HSE06 run on Mn-Fe-Al compound Mn2Fe5Al in I4/mmm, #139, (100) slab, 3.9 Å film (remark: doubtful) finished: WF = 4.39 eV